DFT results

Task: estimate the rev-vdW-DF2 result for the CHCHCHC adsorbate on Co(0001).
Answer: d(C_ads–Co_surf), shortest 1.82 Å, r_max(C–C), adsorbate-internal bonds 1.45 Å and longest intra-adsorbate C-H bond length 1.14 Å